First-principles data

According to RPA@r2SCAN, BiSeBr in P21/m has a heat of formation of -0.63 eV atom⁻¹.
At the TPSS level, TaMoTiC$_{3}$ in C2/m (remark: doubtful: it includes the strain energy of another functional's geometry) shows a heat of formation of -0.61 eV atom⁻¹.